TaWO4 (Cmmm), (100) surface, 3.5 Å film by PET-MAD-S 1.6 (machine-learned potential) -> specific surface energy 1.47 J m-2
ordered LiSe0.75S0.25 (P3m1, #156) by r2SCAN+rVV10 -> cell volume per atom 18.4 A^3/atom
MnFe3 (C2/m), (010) surface, 6.0 Å film by PET-OMat-S (machine-learned potential) -> specific surface energy 2.60 J m-2
B2 ScAl (Pm-3m, #221), Sc-site Ti, 1 in 16 by PET-MAD-S 1.6 (machine-learned potential) -> substitution energy E_sub 0.60 eV